- diamond cubic Si (space group Fd-3m), Zn on Si's site next to interstitial Fe, charge -1, spin 3/2, about C3v symmetry, nucleus: Si with 4 Si at 2.34 to 2.36 Å, 4.8 Å from the atom with the most spin, mean of 3 alike: DD-PBE0 on HSE06 geometries (remark: the isotropic part lacks core polarization) isotropic ²⁹Si hyperfine parameter A_iso 1.34 MHz, anisotropic ²⁹Si hyperfine constant b (A∥ = a + 2b) -0.70 MHz